Calculated properties

Calculations on the (Li_Ga–N_O) defect complex in β-Ga2O3 (in its lowest form at each charge) with HSE06 (remark: not checked against measurements) yield a relaxation volume (charge +2, Fermi level at the valence band top) of 4.4 Å³ and a relaxation volume (charge +2, Fermi level at the conduction band bottom) of 19.3 Å³. Calculations on the Na_i defect in 3C-SiC (in the lowest form on its migration path) with HSE06 (remark: not checked against measurements) yield a relaxation volume (charge +1, Fermi level at the valence band top) of 14.1 Å³ and a relaxation volume (charge +1, Fermi level at the conduction band bottom) of 13.7 Å³. With DD-r2SCAN, we obtain for the (C_O–N_O) defect complex in baddeleyite-type HfO2 (in its lowest form at each charge) (remark: not checked against measurements) a relaxation volume (charge +1, Fermi level at the valence band top) of 1.3 Å³, a relaxation volume (charge +1, Fermi level at the conduction band bottom) of 2.6 Å³, a slope of the formation energy with tensile biaxial strain in the (001) plane (charge +1, Fermi level at the valence band top) of 50 meV/% and a slope of the formation energy with tensile strain under uniaxial stress along [100] (charge +1, Fermi level at the valence band top) of -12 meV/%. Calculations on the Rh_i defect in wurtzite GaN (in its lowest form at each charge) with r2SCAN (remark: not checked against measurements) yield a relaxation volume (charge 0) of 20.6 Å³, a slope of the formation energy with tensile biaxial strain in the (001) plane (charge 0) of -393 meV/%, a slope of the formation energy with tensile strain under uniaxial stress along [100] (charge 0, minimum over orientations) of -158 meV/% and a slope of the formation energy with tensile strain under uniaxial stress along [100] (charge 0, maximum over orientations) of -114 meV/%. Calculations on interstitial F next to interstitial O in diamond cubic Si (Fd-3m) (in its lowest form at each charge) with HSE06 yield a relaxation volume (charge -1, Fermi level at the valence band top) of 14.2 Å³, a relaxation volume (charge -1, Fermi level at the conduction band bottom) of 17.1 Å³, a slope of the formation energy with tensile biaxial strain in the (001) plane (charge -1, Fermi level at the valence band top) of -110 meV/%, a slope of the formation energy with tensile strain under uniaxial stress along [110] (charge -1, Fermi level at the valence band top, minimum over orientations) of -109 meV/% and a slope of the formation energy with tensile strain under uniaxial stress along [110] (charge -1, Fermi level at the valence band top, maximum over orientations) of 6 meV/%. With DD-r2SCAN, we obtain for C on N's site in beta-Si3N4 (P63/m) (in its lowest form at each charge) (remark: not checked against measurements) a relaxation volume (charge +1, Fermi level at the valence band top) of 1.4 Å³, a relaxation volume (charge +1, Fermi level at the conduction band bottom) of 3.7 Å³, a slope of the formation energy with tensile biaxial strain in the (001) plane (charge +1, Fermi level at the valence band top) of -246 meV/% and a slope of the formation energy with tensile strain under uniaxial stress along [100] (charge +1, Fermi level at the valence band top) of -71 meV/%.